Q: What does DFT (LDA) give for wurtzite GaN with Zn on 16.7% of the cation sites and Zr on 16.7% of the cation sites ((0001) film at -2% biaxial strain, one quasi-random Ga32Zn8Zr8N48 cell) (remark: not checked against measurements)?
A: The kt2 (electromechanical coupling) is 4.7 %.

Q: What does HSE06 (partly with r2SCAN force constants) + T-matrix and Boltzmann transport give for interstitial Zn in BN in F-43m (charge +2, no free-carrier scattering, 1e20 defects/cm³) (remark: the same calculation in r2SCAN missed its lab check on dopants that give free carriers; the defect's scattering is probably a little low; from a small supercell, whose images affect the defect strongly)?
A: The κL (300 K, boundary MFP 20 nm) is 50.1 W m⁻¹ K⁻¹, the κL (300 K, boundary MFP 100 nm) is 106 W m⁻¹ K⁻¹ and the κL (300 K, boundary MFP 1000 nm) is 167 W m⁻¹ K⁻¹.

Q: What does DFT-r2SCAN give for Cu diffusing by the vacancy mechanism in cubic niobium carbide (NbC) in Fm-3m, no. 225 (on Nb's site, paired with a vacancy of Nb)?
A: The QB(Cu, TS) from Bader charge analysis is 0.52 e, the local magnetic moment on Cu in the transition state is 0.0 Bohr magnetons, the transition-state relaxation volume is 3.1 Å3 and the shortest Cu–C separation in the transition-state geometry is 1.96 Å.

Q: What does r2SCAN+rVV10 give for an N atom (in C9H24HfN3; bonded to 2 C and Hf) of the adsorbed product of the step Hf(NEtMe)4 → Hf(NEtMe)3* + NEtMe* on β-Si3N4 (0001) surface without adsorbates (coverage 0.67 per nm²) (remark: the surface is metastable, as it has a lower form; the product may have lower forms)?
A: The length of the N–C bond is 1.45 Å, the length of the N–Hf bond is 2.02 Å and the height h above the top non-H atom of the adsorbate-free slab is 3.2 Å.